{"compound": "Mn(C3H6O)2(SCN)2", "space_group": "P-1", "method": "r²SCAN+rVV10", "elastic constant (C11) [GPa]": 45.0, "elastic constant (C12) [GPa]": 4.8, "elastic constant (C13) [GPa]": 7.3, "elastic constant (C22) [GPa]": 19.1, "elastic constant (C23) [GPa]": 8.9, "elastic constant (C33) [GPa]": 19.1}
{"compound": "Pb2HgCrO6", "space_group": "P-1", "method": "r²SCAN+rVV10", "elastic constant (C24) [GPa]": 3.1, "elastic constant (C25) [GPa]": 2.8, "elastic constant (C26) [GPa]": -18.1, "elastic constant (C34) [GPa]": 6.0, "elastic constant (C35) [GPa]": 8.9, "elastic constant (C36) [GPa]": 1.6}
{"compound": "CaSnGeO5", "space_group": "C2/c", "method": "r2SCAN", "remark": "elastically unstable", "elastic constant (C11) [GPa]": 166, "elastic constant (C12) [GPa]": 73.7, "elastic constant (C13) [GPa]": 59.4, "elastic constant (C22) [GPa]": 276, "elastic constant (C23) [GPa]": 84.0, "elastic constant (C33) [GPa]": 200}
{"compound": "Sr8AgIn2", "space_group": "C2/m", "method": "r2SCAN", "elastic constant (C11) [GPa]": 27.2, "elastic constant (C12) [GPa]": 13.0, "elastic constant (C13) [GPa]": 11.5, "elastic constant (C22) [GPa]": 38.8, "elastic constant (C23) [GPa]": 14.0, "elastic constant (C33) [GPa]": 30.2}
{"compound": "VCrMnGe", "space_group": "F-43m", "method": "r2SCAN", "elastic constant (C11) [GPa]": 266, "elastic constant (C12) [GPa]": 152, "elastic constant (C44) [GPa]": 133}
{"compound": "Ru3Mn5", "space_group": "Cmmm", "method": "r2SCAN", "elastic constant (C11) [GPa]": 218, "elastic constant (C12) [GPa]": 140, "elastic constant (C13) [GPa]": 121, "elastic constant (C22) [GPa]": 220, "elastic constant (C23) [GPa]": 115, "elastic constant (C33) [GPa]": 237}
{"compound": "Zn3Al7", "space_group": "C2/m", "method": "r2SCAN", "elastic constant (C46) [GPa]": -0.1}
{"compound": "Pt2AgSe3", "space_group": "P-3m1", "method": "r2SCAN", "elastic constant (C11) [GPa]": 124, "elastic constant (C12) [GPa]": 49.8, "elastic constant (C13) [GPa]": 44.7, "elastic constant (C33) [GPa]": 67.7, "elastic constant (C44) [GPa]": 15.0, "elastic constant (C14) [GPa]": 7.5}